First-principles data

Calculations on Mo4Si2CN in P-3m1 with PET-OMat-S (machine-learned potential) yield a mean atomic volume of 12.6 Å3/atom.

Calculations on AsSeCl in C2/m with r2SCAN+D3(BJ) yield a mean atomic volume of 24.6 Å3/atom.

With DFT (PBEsol), we obtain for the barium silver gold oxide Ba2AgAuO4 in C2/m (+3.38% shear deformation between [100] and [001]) an E(ε) − E(0) of 2.162 meV per atom and a τ of 1.173 GPa.

Calculations on the Ti-W compound Ti2W3 in R-3m with PET-OMAD-S (machine-learned potential) yield a formation enthalpy of -0.07 eV atom⁻¹.

With DFT (PBEsol), we obtain for ordered RaSr0.5Ca0.5Br4 in C2/m a mean clamped-ion dielectric constant of 3.461 and a long-wavelength index of refraction (isotropic average) of 1.861.

With DFT-LDA, we obtain for BiSb3Te6 in Cm (remark: doubtful: it includes the strain energy of another functional's geometry) an E_mix (ref. Bi2Te3 and Sb2Te3, both R3m) of 1.401 meV per atom.

With PET-OMAD-S (machine-learned potential), we obtain for ScRhCuZn in F-43m a minimum optical phonon frequency ω_min at the Γ point (imaginary modes negative) of 125.6 cm^-1.

Calculations on InSnBi in F-43m with PBEsol+D3(BJ) yield a mean atomic volume of 31.2 Å3/atom.